With GGA-PBEsol, we obtain for In2CuSn (space group P2_1/m) a mean distance from the In site to its 12 nearest neighbours of 3.266 Å.